Q: What does r2SCAN give for BiOF (bismuth oxyfluoride) (Pbcm)?
A: The elastic constant C11 is 103 GPa, the elastic constant C12 is 36.0 GPa, the elastic constant C13 is 42.7 GPa, the elastic constant C22 is 109 GPa, the elastic constant C23 is 16.9 GPa and the elastic constant C33 is 145 GPa.

Q: What does r2SCAN+rVV10 give for Ag(O2)F (P21)?
A: The elastic constant C46 is -1.2 GPa.

Q: What does r2SCAN+rVV10 give for MgHgSe2 (Cm)?
A: The elastic constant C44 is 19.5 GPa, the elastic constant C55 is 15.5 GPa, the elastic constant C66 is 10.9 GPa, the elastic constant C15 is 2.4 GPa, the elastic constant C25 is 5.4 GPa and the elastic constant C35 is -7.9 GPa.

Task: estimate the r2SCAN result for Sr3TeO6 (strontium orthotellurate) (R-3).
Answer: elastic constant C11 188 GPa, elastic constant C12 81.7 GPa, elastic constant C13 61.7 GPa, elastic constant C33 171 GPa, elastic constant C44 36.7 GPa and elastic constant C14 -21.9 GPa